{"formula": "Ca2WTiO6", "sg": "C2/m", "xc": "r²SCAN+rVV10", "density of states within about 0.2 eV of the Fermi energy [states/eV per atom]": 0.338}
{"formula": "Lu4NO3", "sg": "Pm-3m", "xc": "DFT (r2SCAN)", "density of states within about 0.2 eV of the Fermi energy [states/eV per atom]": 0.296, "VRH shear modulus G [GPa]": 107.3, "E_Hill [GPa]": 266.0, "C11 [GPa]": 376.2, "C12 [GPa]": 67.38, "C44 [GPa]": 83.79}
{"formula": "HfCu4Zn", "sg": "F-43m", "xc": "vdW-DF-C09", "density of states within about 0.2 eV of the Fermi energy [states/eV per atom]": 0.195}
{"formula": "LaPtPb2Si", "sg": "I4mm", "case": "+2.4% uniaxial strain along [110]", "xc": "HSE12", "density of states within about 0.2 eV of the Fermi energy [states/eV per atom]": 0.240}